Zn2Ti3O8 (space group P31c); r²SCANh (remark: without LO-TO splitting); maximum zone-center phonon frequency (no LO-TO splitting) 763 cm-1
ZnAl3ZrN5 (space group P63mc); DFT-r2SCAN; computed energy band gap 2.2 eV
TaC (tantalum carbide) (space group P63/mmc); DFT-r2SCAN; ρ 14.46 g/cm³; decomposition energy (negative if stable) 10 meV atom⁻¹; cohesive energy (E_coh) 8.46 eV atom⁻¹; DOS(E_F) 0.17 per eV per atom [experiment: TaC (NaCl type, Fm-3m): density 14.5 g/cm³ (X-ray density), cohesive energy 8.49 eV per atom]
CaTiSiO5 (space group C2/c); r²SCAN+rVV10; B_0 140 GPa [experiment: bulk modulus 131.4 GPa (titanite A2/a, isothermal, high-pressure A2/a phase, fit to data above 3.6 GPa, K' fixed at 4, high-pressure X-ray diffraction)]
MgAs2Te4 (space group R-3m), carriers: holes, per-atom: 0.05; DFT-r2SCAN; superconducting T_c at 0.05 holes/atom (r2SCAN) 0.0 K; superconducting critical temperature T_c at a hole doping of 0.05 per atom (anisotropic theory, r2SCAN) 0.0 K; r2SCAN electron-phonon coupling constant λ at a doping of 0.05 holes per atom 0.28; Allen–Dynes log-average phonon frequency (0.05 holes/atom, r2SCAN) 8.7 meV
α-GeSe (space group Pnma); r²SCAN+rVV10; E_f -0.2 eV atom⁻¹ [experiment: formation enthalpy -50.3 kJ/mol (298.15 K)]
Ti2NbH7 (space group P-3m1); a learned potential, harmonic, on a structure that the potential relaxed and DFT didn't; minimum optical mode frequency at Γ from a machine-learning force field (MLFF, imaginary modes negative) 135 cm-1; MLIP highest zone-center phonon frequency without the non-analytical correction 1549 cm-1; lowest cell-doubling zone-boundary phonon frequency (MLIP, imaginary modes shown as negative) -48 cm-1; wavenumber of the largest imaginary mode from a machine-learned force field (written as negative, 0 if absent) -48 cm-1; highest phonon wavenumber calculated with a machine-learning force field 1581 cm-1
NaLi2C12 (space group P6/mmm); DFT-r2SCAN; mean atomic volume 9 Å³ per atom